Simulation summary

Formula; Symmetry; Case; Theory; Result
BaMg2Bi2; P-3m1; (0001) slab, top layer Mg, then Bi, from the bulk band edges; r2SCAN+rVV10; ionization potential 4.0 eV
ordered Sn0.5Ge0.5O2; Cmmm; Sb substitutional on Ge (Sb_Ge), under the most favorable growth conditions for the defect; r2SCAN with HSE06 band edges; midgap formation energy -1.28 eV
C6H8CdI2N4; C2/c; (100) slab, top layer H, then C, from the bulk band edges; r2SCAN+rVV10; conduction band minimum below the vacuum level 1.1 eV
L12 Mg3In; Pm-3m; (110) slab, top layer a half-occupied layer of Mg, then MgIn; DFT (r2SCAN); surface energy per unit area 0.7 J m⁻²